First-principles data

Ta8Ag3Au (space group P1, no. 1) by rMS-RPBEl (remark: doubtful: it includes the strain energy of another functional's geometry) => energy of mixing from Ta2Au and Ta2Ag in the C2/m structure -0.757 meV/atom